Calculated properties

[DFT-r2SCAN] Tl2CdSe2O6 in R-3m, with the lattice vectors of K2CdSe2O6: average nearest-neighbor distance = 1.959 Å, average of the 9 shortest interatomic distances from the Tl site = 2.989 Å
[DFT-PBEsol] PtAu in R-3m, +1.6% equibiaxial strain in (0001), other strain components zero: average nearest-neighbor distance = 2.862 Å, smallest first-neighbour distance of gold = 2.862 Å, maximum first-shell bond length around gold = 2.866 Å
[DFT-PBE] Ba2TiVS6 in P-3m1, +2% biaxial strain in the (0001) plane, other dimensions held: average nearest-neighbor distance = 2.601 Å, smallest first-neighbour distance of barium = 3.419 Å, maximum first-shell bond length around barium = 3.561 Å
[DFT-PBE] Hf2TiCN2 in Imm2, with the lattice vectors of Hf2ZrCN2: average nearest-neighbor distance = 2.262 Å, average of the 6 shortest interatomic distances from the Ti site = 2.293 Å
[PBE+D3(BJ)] PtSn2Nb2S10 in Cm, sheared by +4.5% between the [001] and [010] axes (remark: doubtful: the cells may differ in a second way, such as a distortion that only some of them made, so their differences needn't come from the stated change): average nearest-neighbor distance = 2.407 Å, maximum first-shell bond length around sulfur = 2.748 Å
[rev-vdW-DF2] Ge2SbGaTe5 in P3m1, +3% equibiaxial strain in (0001), other strain components zero: average nearest-neighbor distance = 2.968 Å, smallest first-neighbour distance of germanium = 2.970 Å, maximum first-shell bond length around germanium = 3.057 Å
[DFT-PBE] fluorite-type cobalt disilicide in Fm-3m, +3% uniaxial deformation along [111], cell otherwise fixed: average nearest-neighbor distance = 2.339 Å, smallest first-neighbour distance of cobalt = 2.339 Å, maximum first-shell bond length around cobalt = 2.361 Å
[DFT-PBEsol] MgRh4O8 in R3m, with the lattice vectors of MgCo4O8: average nearest-neighbor distance = 1.922 Å, average distance from the Rh site to its first coordination shell = 1.939 Å
[DFT-PBEsol] Mn3Al in I4/mmm, +2% equibiaxial strain in (001), other strain components zero: average nearest-neighbor distance = 2.559 Å, smallest first-neighbour distance of aluminum = 2.559 Å, maximum first-shell bond length around aluminum = 2.706 Å
[DFT-PBE] In5GaAlN7 in R3m, +2.4% equibiaxial strain in (0001), other strain components zero: average nearest-neighbor distance = 2.101 Å, smallest first-neighbour distance of aluminum = 1.890 Å, maximum first-shell bond length around aluminum = 2.108 Å
[DFT-r2SCAN] Mo8N5 in P-4m2, with the lattice vectors of Ti8N5: average nearest-neighbor distance = 2.108 Å, average distance from the Mo site to its first coordination shell = 2.136 Å
[DFT-PBEsol] SnSSe, 2D slab: average nearest-neighbor distance = 2.664 Å, separation of the outermost nuclei along the surface normal = 3.313 Å, unit-cell parameter a = 3.649 Å, average of the 6 shortest interatomic distances from the Sn site = 2.681 Å
[DFT-PBEsol] TaWCo6 in P-6m2, -3% uniaxial strain along [0001], other dimensions held: average nearest-neighbor distance = 2.428 Å, smallest first-neighbour distance of tungsten = 2.487 Å, maximum first-shell bond length around tungsten = 2.536 Å
[rev-vdW-DF2] ordered GeS0.125Se0.875 in Cm, -2.25% uniaxial deformation along [010], cell otherwise fixed: average nearest-neighbor distance = 2.550 Å, smallest first-neighbour distance of selenium = 2.579 Å, maximum first-shell bond length around selenium = 2.600 Å
[DFT-PBEsol] MnFePd6 in P4/mmm, on the lattice of MnFeNi6: average nearest-neighbor distance = 2.470 Å, average of the 12 shortest interatomic distances from the Pd site = 2.475 Å
[r2SCAN+rVV10] Sn2Sb2Te5 in R3m, +2% equibiaxial strain in (0001), other strain components zero: average nearest-neighbor distance = 3.038 Å, smallest first-neighbour distance of tellurium = 2.990 Å, maximum first-shell bond length around tellurium = 3.416 Å